First-principles data

| formula | symmetry | system | theory | remark | surface energy [J/m^2] |
|---|---|---|---|---|---|
| RhCo | I41/amd | (110) surface, 10.2 Å film | DFT-PBEsol | - | 2.79 |
| tetragonal VMo8(100) slab | I4/mmm, no. 139 | 9.3 Å film | DFT-HSE06 | doubtful: it includes the strain energy of another functional's geometry | 3.66 |
| monoclinic Nb2W8Mo(100) slab | C2/m, no. 12 | 15.6 Å film | r²SCAN+SOC | doubtful: it includes the strain energy of another functional's geometry | 3.51 |
| orthorhombic MnFeB2(010) slab | Amm2, no. 38 | 4.3 Å film | DFT-r2SCAN | - | 3.27 |
| orthorhombic AgAl3(100) slab | Pmmn, no. 59 | 7.3 Å film | EAM (force field) | - | 1.08 |
| SrCuMnTe3 | P21/m | (010) surface, 8.3 Å film | DFT-r2SCAN | - | 0.37 |
| Ca5Mg4Y | P4/mmm | (110) surface, 10.9 Å film | DFT (LDA) | doubtful: it includes the strain energy of another functional's geometry | 0.75 |
| orthorhombic CaAg2TeSe4(110) slab | Imma, no. 74 | 5.7 Å film | DFT (LDA) | doubtful: it includes the strain energy of another functional's geometry | 0.37 |